First-principles data

HSE06 + spin-orbit coupling predicts that n-type conduction in BaTe$_{3}$ (P-42$_{1}$m, tetragonal) has a Seebeck coefficient at 300 K (doping 1e+18 per cm³) of -475 μV/K, a Seebeck coefficient at 300 K (doping 1e+19 per cm³) of -279 μV/K, a Seebeck coefficient at 300 K (doping 1e+20 per cm³) of -109 μV/K and a Seebeck coefficient at 300 K (doping 1e+21 per cm³) of -54 μV/K.

HSE06 + spin-orbit coupling gives CdP$_{4}$ (P2$_{1}$/c, monoclinic) a undoped conductivity over relaxation time (best conducting, 600 K) of 0.00032 ×10¹⁸ per Ω m s, a undoped conductivity over relaxation time (best conducting, 900 K) of 0.017 ×10¹⁸ per Ω m s, a undoped conductivity over relaxation time (second, 600 K) of 0.00018 ×10¹⁸ per Ω m s, a undoped conductivity over relaxation time (second, 900 K) of 0.011 ×10¹⁸ per Ω m s, a undoped conductivity over relaxation time (third, 600 K) of 0.00014 ×10¹⁸ per Ω m s and a undoped conductivity over relaxation time (third, 900 K) of 0.0077 ×10¹⁸ per Ω m s.